Simulation summary

## superlattice of alternating rutile TiO<sub>2</sub> and SiO<sub>2</sub> layers in the (001) orientation, 3 and 3 cation planes in turn, stress-free, space group Amm2
r²SCAN+rVV10 results
remark: not checked against measurements
average bond length at the Ti sites: 1.925 Å
shortest bond distance involving titanium: 1.855 Å
effective coordination number of Ti: 5.7
largest titanium shift from the ideal position: 0.24 Å
average bond length at the Si sites: 1.795 Å
shortest bond distance involving silicon: 1.762 Å